DFT results

compound & space group & system & theory & remark & result \\
\hline
CdAuSc & #123 & - & TM & - & cell volume per atom 19.2 A^3/atom \\
Pb₂Sn₂GeSTe₄ & #44 & -1% (001) biaxial strain & DFT (r2SCAN) & - & lattice constant a 4.387 angstrom; lattice parameter b 21.86 angstrom; c-axis lattice parameter 6.482 angstrom; D_calc 6.769 g/cc; ⟨d_NN⟩ 2.885 angstrom; shortest Te–X distance (X in the first shell) 3.006 angstrom \\
Ge₃Cl₈ & #219 & - & PBEsol+D3(BJ) & - & calculated minimum direct band gap 3.472 eV \\
RuLiSe₃ & #148 & - & vdW-DF & - & electronic DOS in a window of about ±0.2 eV centered on the Fermi energy 0.817 states/eV per atom \\
TiSn₂Te₂Se₄ & #12 & - & rev-vdW-DF2 & doubtful: it relaxed to a cell whose proportions differ from the given one's by over 8% & electronic DOS in a window of about ±0.2 eV centered on the Fermi energy 0.655 states/eV per atom \\
Pt7Ni & Fm-3m & -3% uniaxial strain along [111], other dimensions held & hybrid DFT (HSE06) & - & calculated energy gap 0.00 eV \\
SnCs₂Cl₂At₂ & #139 & - & DFT (PBEsol) & - & m_e* 0.25 m_e \\
AlB₂N₂As & #156 & - & PET-MAD-S 1.6 (machine-learned potential) & - & B_0 186 GPa \\